According to HISS, the (001) face of Cs2AgCl (Cmcm, No. 63) (slab thickness = 9.8 Å) has a conduction band minimum below the vacuum level of 1.64 eV. At the r2SCAN+SOC level, the (10-10) face of Hf6CuAs2 (P-62m, No. 189) (slab thickness = 19.0 Å) shows a work function of 3.88 eV. At the TASK level, a neutral C interstitial in RbCrC2O6 (R-3) (40-atom cell) shows a total spin moment per cell of 12 Bohr magnetons and a maximum local spin moment of 3.091 Bohr magnetons. At the DFT (r2SCAN) level, a neutral vacant S site in LaYPS (R3m, No. 160) (52-atom supercell, referenced to the pure elements) shows a formation energy E_f of 5.14 eV. According to DFT-PBEsol, the (100) face of ZrIr2In (I4/mmm, No. 139) (slab thickness = 6.4 Å) has a D(E) averaged from about 0.2 eV below to about 0.2 eV above EF of 0.850 states/eV per atom. According to PBEsol+D3(BJ), Sb substituting for Te (site 3 of 6) in Cd4Hg3SeTe6 (P1) (1 in 12) has a computed electronic gap between occupied and empty levels of 0.000 eV. At the DFT (r2SCAN) level, the (110) surface of Cs2NaTiCl6 (Fm-3m) (10.9 Å film) shows a magnetic moment per atom of 0.10 μB/atom. According to LAK, HfSn2GeO8 (Immm, No. 71) has a computed minimum direct energy gap of 2.522 eV.